We ran HISS on the (100) surface of V5Ru2 (C2/m) (4.6 Å film) and found that its theoretical electronic band gap is 0.0 eV. When TaNb5Mo6 (Immm) is calculated with rev-vdW-DF2, the theoretical electronic band gap is 0.0 eV.